Task: estimate the PET-MAD-S 1.6+D3(BJ) (machine-learned potential) result for a nanosheet of GaS (R3m, rhombohedral) (number of layers: 1).
Answer: formation energy -0.80 eV per atom

Q: What does DFT-PBEsol give for B1 ZnO?
A: The static ε_r is 25.4.
Measurements on ZnO (P63mc) find a static permittivity of 9 (300 K, bulk material).

Task: estimate the DFT (LDA) result for In substituting for Si (next to 1 Ge and 3 Sn) in Si2GeSn (P3m1) (5.56% In).
Answer: density of electronic states g(E) within roughly 0.4 eV on either side of the Fermi level 0.114 states/eV per atom

Task: estimate the SevenNet-l3i5 (machine-learned potential) result for CoCuAl₃ (P3m1, trigonal).
Answer: volume 14.2 Å³ per atom

Task: estimate the DFT-PBE result for MoGeSi (I4mm, tetragonal).
Answer: density of electronic states g(E) within roughly 0.4 eV on either side of the Fermi level 0.190 states/eV per atom

Task: estimate the r2SCAN+rVV10 result for YOI (P4/nmm).
Answer: volume 23.6 Å³ per atom

Task: estimate the DFT-PBE result for the (10-10) surface of NiAs-type SnCu (P63/mmc) (3.5 Å film).
Answer: workfunction 4.08 eV

Task: estimate the SCAN result for a nanosheet of WMoO₆ (Pm, monoclinic) (number of layers: 1) (remark: doubtful: it includes the strain energy of another functional's geometry).
Answer: formation energy -2.13 eV per atom